Calculated properties

CoPtSe4 (P2/m, no. 10) / PBEsol+DMFT / maximum long-time d-shell magnetic moment in the paramagnetic phase: 0.067 μ_B / largest instantaneous d-shell moment m_inst: 1.340 μ_B / quasiparticle mass enhancement 1/Z: 1.117
KRuO3 (10-11) (R-3m, no. 166), film thickness 8.9 Å / PBEsol+DMFT / maximum long-time d-shell magnetic moment in the paramagnetic phase: 0.457 μ_B / largest instantaneous d-shell moment m_inst: 1.629 μ_B / quasiparticle mass enhancement 1/Z: 1.400
ordered Hf0.25Ti0.75Zn2 (P3m1, no. 156), neutral hafnium-on-zinc antisite defect (Hf_Zn) (site 1 of 4), 36 atoms per supercell / PBEsol+DMFT / maximum long-time d-shell magnetic moment in the paramagnetic phase: 0.757 μ_B / largest instantaneous d-shell moment m_inst: 1.849 μ_B
TiAu2 (I4/mmm, no. 139), cadmium substituting for gold (Cd_Au), 1 out of 18 / PBEsol+DMFT / maximum long-time d-shell magnetic moment in the paramagnetic phase: 0.485 μ_B / largest instantaneous d-shell moment m_inst: 1.712 μ_B
Ti2CrRh2CoAl2 (P-4m2) / PBEsol+DMFT / maximum long-time d-shell magnetic moment in the paramagnetic phase: 2.202 μ_B / largest instantaneous d-shell moment m_inst: 2.797 μ_B
Pd2Co2Ni2Si2Ge (Pm, no. 6) / PBEsol+DMFT / maximum long-time d-shell magnetic moment in the paramagnetic phase: 0.384 μ_B / largest instantaneous d-shell moment m_inst: 1.419 μ_B / quasiparticle mass enhancement 1/Z: 1.444
LiCaCoH6, slab cut parallel to the (110) plane, approximately 9 Å thick, with Cl on the outermost H sites / PBEsol+DMFT / maximum long-time d-shell magnetic moment in the paramagnetic phase: 0.478 μ_B / largest instantaneous d-shell moment m_inst: 1.272 μ_B / quasiparticle mass enhancement 1/Z: 2.092
Co2NiPt7Pd2 (I4mm) / PBEsol+DMFT / maximum long-time d-shell magnetic moment in the paramagnetic phase: 1.537 μ_B / largest instantaneous d-shell moment m_inst: 1.920 μ_B / quasiparticle mass enhancement 1/Z: 2.383
LiSr3Ru2O9 (P-3) / PBEsol+DMFT / maximum long-time d-shell magnetic moment in the paramagnetic phase: 1.238 μ_B / largest instantaneous d-shell moment m_inst: 2.030 μ_B